First-principles data

PET-OMat-S (machine-learned potential) run on FeCo2Zn (space group Fm-3m) finished: incompressibility = 173 GPa
DFT-r2SCAN run on L12 CrPd3 (remark: not the ground state; without LO-TO splitting) finished: top zone-centre optical mode = 218 cm-1